DFT results

Formula  Symmetry  Theory  Coefficient of thermal expansion αa in the a direction at 300 K calculated with r2SCAN [10⁻⁶/K]  r2SCAN lattice thermal expansion coefficient (1/b)(db/dT) at 300 K [10⁻⁶/K]  c-axis CTE at 300 K (r2SCAN) [10⁻⁶/K]
Ti8GeSi7  P-1  r2SCAN, quasi-harmonic to first order  8.6  8.5  7.8